Calculated properties

[r2SCAN on r2SCAN+rVV10 geometries] 2×1-reconstructed Si(100) slab with both atoms of every dimer singly Cl-terminated, surface Si atom (bonded to 3 Si, and to N of the adsorbate; 1.9 Å below the adsorbate-free surface's top heavy atom) beside reacted tBuNH2 (bonded to the surface, from which Cl came loose), coverage 0.85 × 10¹⁴ cm⁻² (remark: other products may be lower): Bader charge of Si (ground state) = 0.42 e, Bader charge of Si (with the core hole, counting its charge) = -0.50 e
[r2SCAN meta-GGA] 4H-silicon carbide, boron-fluorine pair (B_{C}–F_{i}), 4H host, defect of charge +2 at the C site having 4 Si atoms 1.89 Å away: Bader charge of Si (mean over 2 atoms 3.4 Å from the defect's centre) = 2.75 e, Bader charge of Si (one atom 4.8 Å from the defect's centre) = 2.72 e, Bader charge of C (one atom 4.8 Å from the defect's centre) = -2.73 e
[r2SCAN on r2SCAN+rVV10 geometries] pristine ruthenium (0001) substrate, Si atom (bonded to 2 H and 2 N) of intact adsorbed SiH2(NHtBu)2, coverage 0.63 × 10¹⁴ cm⁻² (remark: at best metastable, as a reacted form is lower): Bader charge of Si (ground state) = 2.87 e, Bader charge of Si (with the core hole, counting its charge) = 2.44 e, adsorbate's gain of Bader electrons with the core hole (which overstates the charge transfer) = 0.33
[r2SCAN on r2SCAN+rVV10 geometries] Si0.5Ge0.5(100)-(2×1), with one Cl on each dimer atom, surface Si atom (bonded to Si and 2 Ge, and to C of the adsorbate; 2.0 Å below the adsorbate-free surface's top heavy atom) beside reacted AlMe2Cl (split into CH3AlCl2 (with Cl from the slab, on Cl) and CH3 (on Si)), coverage 0.82 per nm² (remark: one random arrangement of the alloy; other products may be lower): Bader charge of Si (ground state) = 1.10 e, Bader charge of Si (with the core hole, counting its charge) = -0.20 e